Simulation summary

monoclinic HfO2 [P21/c], vacancy of O next to a vacancy of O, charge -1, spin 1/2, on the O site with 4 Hf at a mean 2.20 Å and the O site with 4 Hf at a mean 2.20 Å, about Ci symmetry, nucleus: Hf with 7 O at 2.04 to 2.24 Å, 4.05 Å from the atom with the most spin, mean of 2 alike by DD-PBE0 on HSE06 geometries (remark: hardly checked against measurements for such a metal; the orbital term is left out, and may be large; the isotropic part lacks core polarization) -> isotropic ¹⁷⁷Hf hyperfine coupling a 4.65 MHz, axial ¹⁷⁷Hf hyperfine coupling b (A∥ = a + 2b) -0.10 MHz